Simulation summary

[r2SCAN] C14 ErMg2: modulus of rigidity = 26.5 GPa, Young's modulus = 66.8 GPa, Poisson's ratio = 0.26, D_calc = 4.72 g/cm³, bulk modulus = 46.3 GPa, universal anisotropy factor AU = 0.12
[r2SCAN+U+rVV10 shifted to the HSE06 gap] Tl3MoBr7 in Cm: refractive index nb at 589 nm = 1.82, refractive index at 8° from [001] at a wavelength of 589 nm = 1.98, refractive index at 589 nm for light polarized almost perpendicular to the bc plane = 2.19
[r2SCAN] Co4RuZr5 in P4/mmm: L* value = 74, CIELAB a* = 0.00, b* (CIELAB color) = -3, colour coordinate C* (CIELAB) = 3
[r2SCAN] GeRuY2 in P21/m: Y-4d N(EF) per eV per Y atom = 0.43, Ru-4d N(EF) per eV per Ru atom = 0.43, Ge-4s N(EF) per eV per Ge atom = 0.026, Ge-4p N(EF) per eV per Ge atom = 0.27
[r2SCAN] AsGeIr2 in Pmc21: unsigned quadrupole coupling constant (QCC) of As = 73.7 MHz, highest ν_NQR(As) = 41.9 MHz
[r2SCAN] Mg2YZn in F-43m: DOS at EF = 0.39 per eV per atom
[r2SCAN] Na2PdIn8 in P4/mmm: bare conduction-electron plasma energy Ep = 6.28 eV, smallest principal value of unscreened ħω_p = 5.36 eV, energy of the lowest plasmon mode = 11.27 eV, plasmonic figure of merit −ε′/ε″ at 633 nm = 1.4, total solar absorptance of an opaque surface = 18 %, visible transmittance T_vis at a film thickness of 10 nm = 18 %
[r2SCAN] CaGaZn in C2/m: stiffness coefficient c11 = 97.3 GPa, stiffness coefficient c12 = 28.7 GPa, stiffness coefficient c13 = 27.7 GPa, stiffness coefficient c22 = 130 GPa, stiffness coefficient c23 = 25.6 GPa, stiffness coefficient c33 = 107 GPa